Compound & Symmetry & Method & Remark & Highest zone-center phonon frequency [cm⁻¹] \\
\hline
Cs1 F6 Hf1 Tl1 & P3m1, No. 156 & WC & without LO-TO splitting & 586 \\